Simulation summary

## cubic Lu3TlC (Pm-3m), r2SCAN structure
HSE06 hybrid DFT results
remark: its Fermi surface is small, so slight doping could change this greatly
Fermi velocity averaged over the Fermi surface: 4.72 ×10⁵ m/s

## cubic IrSn2 (Fm-3m)
RPBE + Boltzmann transport with electron-phonon scattering results
remark: the same calculation in r2SCAN missed its lab check on Hall coefficients for a constant mean free path
low-field ordinary Hall constant at 295 K (positive if hole-like): 3.81 ×10⁻¹⁰ m³/C
phonon-limited Hall mobility μH at 295 K: 21 cm2/V·s